Computed values

Compound & System & Functional & Remark & Solution energy (taking up bixbyite Y2O3 and giving off monoclinic HfO2) [eV per Y] \\
\hline
substrate-free Hf$_{0.5}$Zr$_{0.5}$O$_2$ film 6 cation layers thick, cut parallel to the (001) plane of the monoclinic P21/c crystal & planes alternating Hf and Zr, 2×1 in-plane supercell, unpassivated, 2 Y substituting Hf plus 1 O vacancy per 53 Å² surface cell, dopants mid-film & PBEsol on r²SCAN+rVV10 geometries & not checked against measurements & 0.531 \\